Computed values

terbium rhodium phosphide (TbRh2P2) (space group #129) / a learned potential, quasi-harmonic to first order, on a structure that the potential relaxed and DFT didn't / MLIP-predicted c-axis CTE at room temperature: 4.5 10⁻⁶/K
Ca2Mg2In (space group I4/mmm) / r2SCAN / width of the photon-energy interval showing hyperbolic behaviour: 0.00 eV / C* value in CIELAB colour space: 4 / color coordinate L*: 90 / a* value: -1 / CIE 1976 colour parameter b*: 4 / smallest principal plasma frequency ħω_p: 4.13 eV
CsInTe2 (space group C2/c) / r2SCAN+rVV10 / magnetic moment per atom: 0.00 μB/atom
titanium aluminum nitride (Ti3AlN) (space group #221) / a learned potential, which relaxed it where DFT didn't / volume of the structure optimised with an ML potential alone: 13.90 Å³ per atom / ΔEf (MLIP-only relaxation): -0.946 eV/atom / energy relative to competing phases after MLIP-only relaxation: 51 meV atom⁻¹
cesium bismuth fluoride (CsBiF6) (space group #148) / r2SCAN+rVV10 / mass density: 5.34 g/cm^3 / decomposition energy (negative if stable): -123 meV atom⁻¹ / cohesion energy: 3.53 eV/atom
RaRu2P2 (space group I4/mmm) / r2SCAN / magnetic moment per atom: 0.00 μB/atom
UGeV2O10 (space group C2/c) / r2SCAN / mass density: 5.73 g/cm^3 / decomposition energy (negative if stable): 5 meV atom⁻¹ / cohesion energy: 5.93 eV/atom
Ni2PdBe2 intermetallic (space group #139) / r2SCAN / formation enthalpy: -0.37 eV/atom